Calculated properties

Within RPBE on r2SCAN+rVV10 geometries, the short-circuited TiN(111)/Pca2_1-Hf<sub>0.5</sub>Zr<sub>0.5</sub>O<sub>2</sub>(001)/TiN(111) heterostructure with each electrode terminated by its Ti plane (8 cation planes thick, ordered alloy, rock-salt TiN strained to fit the film, abrupt single-domain model, polarization counted from cubic fluorite, with W in place of the metal of the electrode's first plane at its top interface, polarized toward the top interface) (remark: the same calculation in HSE06 missed its lab check) is found to have an electron barrier height for polarization directed away from the interface of 0.84 eV, an electron barrier Φ<sub>e</sub> at the interface with positive bound polarization charge of 1.44 eV, a Schottky barrier for holes Φ<sub>Bp</sub> (P away from the contact) of 3.32 eV and a Φ<sub>p</sub> (P pointing toward the interface) of 2.72 eV.